When Sn6Se2S3 [C2] is calculated with DFT (PBEsol) (remark: doubtful: the cell and its end members may not have kept one structure), the energy relative to the composition-weighted average of Sn6S5 and Sn6Se5 in their C2/m forms is 7.026 meV per atom.